formula; case; functional; remark; result
amorphous MoO3 with 4.1 OH per nm² (a model of molybdenum's native oxide); "reaction BuPO3H2* → BuPO3H2 at a full inhibitor layer of butylphosphonic acid (bound by BuPO3H2 + OH* → PC4H10O3* + H2O; 3.4 per nm²), 1.46 nm² cell"; transition-state theory on optB88-vdW//r2SCAN+rVV10; "r2SCAN+rVV10 missed its lab check on layers' densities and losses; from a constrained structure, not a true saddle; one patch of a glass that a learned potential made; with estimated vibrations"; "Arrhenius Ea of the forward reaction at 250 °C 1.37 eV; log10 of the first-order rate constant of the forward reaction in s⁻¹ at 250 °C 0.3"
OH-terminated amorphous HfO2 (6.7 OH nm⁻²); "reaction C6H6O3P* + H* → C6H6 + HO3P* at a full inhibitor layer of phenylphosphonic acid (bound by PhPO3H2 + OH* → PC6H5O3* + H* + H2O; 3.3 per nm²), simulation cell cross-section 1.19 nm²"; transition-state theory on r2SCAN+rVV10; "this method missed its lab check on layers' densities and losses; one patch of a glass that a learned potential made"; "Arrhenius Ea of the forward reaction at 250 °C 2.52 eV; logarithmic forward prefactor log10(νf/s⁻¹) at 250 °C 13.2; log10 of the first-order rate constant of the forward reaction in s⁻¹ at 250 °C -11.1"
bare (110) face of tungsten; "reaction C8H20NSi* → CH2* + C7H18NSi* at a full inhibitor layer of butyl(dimethylamino)dimethylsilane (bound by SiMe2(nBu)(NMe2) → SiC8H20N* + ½ H2; 2.0 per nm²), simulation cell cross-section 1.48 nm²"; transition-state theory on r2SCAN+rVV10; "this method missed its lab check on layers' densities and losses; with estimated vibrations"; "Arrhenius Ea of the forward reaction at 250 °C 0.13 eV; logarithmic forward prefactor log10(νf/s⁻¹) at 250 °C 12.8; log10 of the first-order rate constant of the forward reaction in s⁻¹ at 250 °C 11.5; log10(forward TOF / s⁻¹) at 250 °C, without the back reaction 11.5"
bare (111) face of copper; "reaction C8H20NSi* → CH2* + C7H18NSi* at a full inhibitor layer of butyl(dimethylamino)dimethylsilane (bound by SiMe2(nBu)(NMe2) → SiC8H20N* + ½ H2; 1.3 per nm²), simulation cell cross-section 1.48 nm²"; transition-state theory on r2SCAN+rVV10; "this method missed its lab check on layers' densities and losses; an unconfirmed saddle; other bonds change too; the saddle may be that of another motion; with estimated vibrations"; "Arrhenius Ea of the forward reaction at 250 °C 1.69 eV; logarithmic forward prefactor log10(νf/s⁻¹) at 250 °C 13.5; log10 of the first-order rate constant of the forward reaction in s⁻¹ at 250 °C -2.8; log10(forward TOF / s⁻¹) at 250 °C, without the back reaction -2.8"
bare Mo(110); "reaction C6H13S* → C6H13* + S* at a full inhibitor layer of hexanethiol (bound by HexSH → C6H13S* + ½ H2; 5.9 per nm²), 1.54 nm² cell"; transition-state theory on r2SCAN+rVV10; "this method missed its lab check on layers' densities and losses; with estimated vibrations"; "Arrhenius Ea of the forward reaction at 250 °C 0.77 eV; logarithmic forward prefactor log10(νf/s⁻¹) at 250 °C 13.5; log10 of the first-order rate constant of the forward reaction in s⁻¹ at 250 °C 6.1; log10(forward TOF / s⁻¹) at 250 °C, without the back reaction 6.1"
clean TiN(100); "reaction 2 C2H5S* → C4H10S* + S* at a full inhibitor layer of ethanethiol (bound by EtSH → C2H5S* + ½ H2; 5.0 per nm²), simulation cell cross-section 1.78 nm²"; transition-state theory on rev-vdW-DF2//r2SCAN+rVV10; "r2SCAN+rVV10 missed its lab check on layers' densities and losses; with estimated vibrations"; "Arrhenius Ea of the forward reaction at 250 °C 1.42 eV; log10 of the first-order rate constant of the forward reaction in s⁻¹ at 250 °C -0.5; log10(forward TOF / s⁻¹) at 250 °C, without the back reaction -0.5"
Ru(0001) with O adatoms occupying 25% of the hcp hollow sites in a (2×2) array; "reaction C3H9Si* → CH3* + C2H6Si* at a full inhibitor layer of (dimethylamino)trimethylsilane (bound by SiMe3(NMe2) → SiC3H9* + C2H6N*; 1.1 per nm²), simulation cell cross-section 1.76 nm²"; transition-state theory on rev-vdW-DF2//r2SCAN+rVV10; "r2SCAN+rVV10 missed its lab check on layers' densities and losses; with estimated vibrations"; "Arrhenius Ea of the forward reaction at 250 °C 1.00 eV; log10 of the first-order rate constant of the forward reaction in s⁻¹ at 250 °C 3.2; log10(forward TOF / s⁻¹) at 250 °C, without the back reaction 3.2"
bare (0001) face of cobalt; "reaction C5H14NSi* → CH3* + C4H11NSi* at a full inhibitor layer of (dimethylamino)trimethylsilane (bound by SiMe3(NMe2) → SiC5H14N* + ½ H2; 2.0 per nm²), simulation cell cross-section 1.47 nm²"; transition-state theory on r2SCAN+rVV10; "this method missed its lab check on layers' densities and losses; with estimated vibrations"; "Arrhenius Ea of the forward reaction at 250 °C 1.00 eV; logarithmic forward prefactor log10(νf/s⁻¹) at 250 °C 12.5; log10 of the first-order rate constant of the forward reaction in s⁻¹ at 250 °C 2.9; log10(forward TOF / s⁻¹) at 250 °C, without the back reaction 2.9"
Ru(0001) surface covered by disordered RuO2 with 3.8 OH/nm² (Ru native-oxide model); "reaction C2H3O2* → CH3* + CO2 at a full inhibitor layer of acetic acid (bound by AcOH + OH* → C2H3O2* + H2O; 3.8 per nm²), simulation cell cross-section 1.57 nm²"; transition-state theory on r2SCAN+rVV10; "this method missed its lab check on layers' densities and losses; a higher saddle may lie on the way; a structure isn't fully relaxed; its electronic state is in doubt; one patch of a glass that a learned potential made"; "Arrhenius Ea of the forward reaction at 250 °C 2.22 eV; logarithmic forward prefactor log10(νf/s⁻¹) at 250 °C 13.6; log10 of the first-order rate constant of the forward reaction in s⁻¹ at 250 °C -7.7; common logarithm of the rate coefficient for the reverse process (per second) at 250 °C 4.0"